DFT results

[DFT-PBEsol] monoclinic MnBe5Te6 (space group Cm): reciprocal of the direction-averaged inverse hole effective mass = 0.307 m0, polycrystalline shear modulus in the Voigt-Reuss-Hill approximation = 31.19 GPa, VRH-averaged elastic modulus E = 79.09 GPa, highest zone-center phonon frequency of the computed cell = 485.2 1/cm, maximum atom-resolved spin moment = 4.197 μ_B, enthalpy of mixing ΔH_mix from the F-43m end members BeTe and MnTe = 11.06 meV per atom
[DFT-PBEsol] LuNi, (010)-oriented film, t ≈ 8 Å, outermost Lu atoms replaced with Sc: vacuum work function = 3.8 eV
[optB88-vdW] HfPt2Cu, (100) film, about 8 Å thick ({110} on the underlying tetragonal axes): electronic DOS in a window of about ±0.2 eV centered on the Fermi energy = 0.848 states/eV per atom
[DFT-PBEsol] rhombohedral Nb3W4 (space group R-3m): electronic DOS in a window of about ±0.4 eV centered on the Fermi energy = 0.556 states/eV per atom
[r²SCAN+rVV10+SOC] TaRuAu (space group I4mm), (110) surface, 11.7 Å film: vacuum work function = 4.9 eV
[BEEF-vdW] UCuSb2 (space group P4/nmm), (101) surface, 7.8 Å film: total magnetic moment per atom = 0.7 μB per atom
[DFT-HSE06] tetragonal TiTa(110) slab (space group P4/mmm), slab thickness = 8.2 Å (remark: doubtful: it includes the strain energy of another functional's geometry): surface formation energy = 2.0 J m⁻²
[r²SCAN+rVV10] monoclinic Mn2SCl2 (space group C2/m): unit-cell edge length a = 6.305 Å, length of lattice vector b = 3.655 Å, unit-cell parameter c = 8.786 Å
[PET-MAD-S 1.6 (machine-learned potential)] monoclinic Ba4SnSi2Ge9 (space group Cm): polycrystalline shear modulus in the Voigt-Reuss-Hill approximation = 24.55 GPa, VRH-averaged elastic modulus E = 59.72 GPa, highest zone-center phonon frequency of the computed cell = 299.2 1/cm, enthalpy of mixing ΔH_mix from the Cm end members Ba4Sn3Ge9 and Ba4Si3Ge9 = -2.413 meV per atom, polycrystalline Poisson's ratio ν (Hill average) = 0.216, polycrystalline P-wave velocity = 3.491 km s⁻¹
[MS1] monoclinic InGaPAs (space group P2), neutral vacancy on the P sublattice (V_{P}) (site 1 of 2), 24-atom supercell, referenced to the pure elements (remark: doubtful: it includes the strain energy of another functional's geometry): defect formation enthalpy ΔH_f = 2.5 eV
[PET-OMat-S (machine-learned potential)] tetragonal Hg2SnSiP4 (space group I-4), As incorporated on the P sublattice (As_{P}), 1 in every 16 substituted: energy of substitution = 0.1 eV
[PBEsol+DMFT] orthorhombic ruthenium diboride (RuB2) (space group Pmmn), Ga incorporated on the B sublattice (Ga_{B}), with 25% gallium: largest local d moment surviving at long times in the paramagnet = 0.045 μ_B, highest instantaneous on-site magnetic moment of the d electrons = 1.503 μ_B